1. GaCu3Pt2 [Pmm2]: DFT-r2SCAN unscreened free-carrier plasma energy ħω_p 5.76 eV, unscreened plasma energy (minimum over polarisation directions) 5.16 eV, lowest plasmon energy ħω_pl 14.10 eV, −ε1/ε2 at 633 nm 0.16, solar absorptivity of the opaque material 37 %, T_lum (film thickness 10 nm) 24 %